1. silver pertechnetate (space group I4₁/amd, No. 141): DFT (r2SCAN) E_f -1.19 eV per atom
2. silver neptunium oxide AgNpO₄ (space group Cmmm, No. 65): DFT (r2SCAN) modulus of rigidity 23 GPa, elastic modulus (E) 62 GPa
3. LaNiO3 (space group P21/m): DFT (r2SCAN) maximum atomic magnetic moment μ_max 0.88 μ_B, magnetic polarization J 0.00 T, E(lowest non-FM order) − E(FM) -6 meV per magnetic atom
4. PbMgTeO₆ (space group P3̄1c, No. 163): DFT (r2SCAN) K_0 150 GPa
5. CaLaBiHfO₆ (101̄4) surface (space group R3, No. 146): DFT (r2SCAN) E_surf 1.02 J/m²
6. β-sulphur trioxide (001) surface (space group P2₁/c, No. 14): DFT (r2SCAN) ionisation energy 9.79 eV
7. (AsH₃)(H₂S)₇(As₄S₄)₄ (space group P1, No. 1): r2SCAN+rVV10 modulus of rigidity 5 GPa, elastic modulus (E) 12 GPa
8. silicon disulfide (space group Fdd2, No. 43): DD-r2SCANH theoretical E_gap 4.99 eV
9. lutetium germanide Lu₅Ge₃ (space group I4/mcm, No. 140): DFT (r2SCAN) theoretical E_gap 0.00 eV
10. SmRu2Si2 (space group I4/mmm), (105) surface: DFT (LDA) E_surf 2.03 J/m²
11. Ru3B2 (space group P-62m): DFT (r2SCAN) total magnetic moment per atom 0.00 μB per atom
12. AgHgTeI (space group Pmma): HSE06+D3 theoretical minimum vertical gap between the valence and conduction bands 2.36 eV, theoretical band gap with SOC 2.04 eV, mass per unit volume 7.21 g cm⁻³, E_hull (compound itself excluded from the hull) 34 meV atom⁻¹
13. lead beryllium oxide PbBe₃O₄ (space group Ama2, No. 40): DFT (r2SCAN) theoretical E_gap 3.69 eV
14. yttrium bismuth scandium oxide Y₂BiScO₆ (space group R3̄, No. 148): r2SCAN, of the electrons alone, at long wavelengths optical anisotropy Δn 0.087, RI 2.164
15. CuSc2AsS2 (space group R3m): r2SCAN+rVV10 E_f -1.53 eV per atom
16. NaMgAl6Te10 (space group P1), (1-11) surface: r2SCAN+rVV10 (remark: may be polar) E_surf 0.43 J/m²